Simulation summary

We ran scalar-relativistic r2SCAN on a two-atom system of uncharged Mn and Co in free space (most stable electronic state found) and found that its energy of the HOMO with the atoms 0.25 Å apart is -5.01 eV, its energy of the HOMO with the atoms 0.3 Å apart is -4.97 eV, its energy of the HOMO with the atoms 0.35 Å apart is -3.71 eV, its energy of the HOMO with the atoms 0.4 Å apart is -5.24 eV, its energy of the HOMO with the atoms 0.45 Å apart is -5.55 eV and its energy of the HOMO with the atoms 0.5 Å apart is -5.21 eV.
We ran r2SCAN-D4/SMD//B3LYP-D4 on the aqueous reaction CH3C(O)OOH + Si(CH3)(OSiH3)3 → CH3COOH + Si(OCH3)(OSiH3)3 (undissociated molecules at 1 mol/L in pure water, no explicit solvent) (remark: checked against only a few measurements) and found that its G(products) − G(reactants) at 25 °C is -312.7 kJ/mol.
When an O atom (bonded to 1 In and 3 Zn; 3.70 Å from the defect) at interstitial H (charge +1; as a hydroxyl; nearest metals Ga at 2.3 Å, Zn at 2.4 Å, Zn at 2.6 Å, In at 2.8 Å and In at 2.8 Å) in amorphous InGaZnO₄ (a-InGaZnO₄) is calculated with LAK on r2SCAN geometries (remark: such values missed their lab check; a learned potential made the glass; includes a lasting rearrangement of the glass; the sign means little, as η is near 1), the ¹⁷O quadrupole coupling constant (C_Q) is 1.62 MHz.
When Sr substituting for In in cubic indium(III) oxide (indium site of S₆ point symmetry, defect with charge -1 e) is calculated with r2SCAN, the smallest eigenvalue of the on-site force-constant matrix of Sr is 5.8 eV/Å², the on-site force constant of Sr along the intermediate principal axis is 14.2 eV/Å² and the Sr self-force constant along the stiffest principal axis is 14.2 eV/Å².
We ran ωB97M-V//PBE0-D3(BJ) on gaseous Fe(vtms)(CO)4 (vtms: vinyltrimethylsilane) and found that its ground-state multiplicity is 1.
We ran PBE0-D3(BJ)//ωB97X-D3(BJ) on gaseous SiH2(SiMe3) (name: dihydrido(trimethylsilyl)silicon) (remark: not checked against measurements) and found that its VIE is 7.76 eV, its EA (vertical) is 0.85 eV, its adiabatic electron affinity EA_ad is 1.46 eV and its vertical electron detachment energy of the anion is 2.08 eV.
When the gas-phase reaction SiH2Me2 + H2O → SiH2Me(OH) + CH4 is calculated with r2SCAN-D4//PBE0-D3(BJ) (remark: not checked against measurements; the barrier from the reactants' complex may be much higher), the HTS − ΣH(separated reactants) at 298 K, one step is 169.4 kJ/mol.
When a Si atom (bonded to 3 H and N, and to O of the surface) of intact adsorbed SiH3(NiPr2) on (-111)-oriented monoclinic HfO₂ after surface hydroxylation (2.3 × 10¹⁴ terminal and 2.3 × 10¹⁴ bridging OH groups/cm²) (adsorbed at an areal density of 0.76/nm²) is calculated with PBEsol ΔSCF on r2SCAN+rVV10 geometries (remark: not checked against measurements), the Si 2p3/2 BE shift from the gas-phase SiH₃(NiPr₂) value for Si with bonds to 3 H and N is -0.61 eV.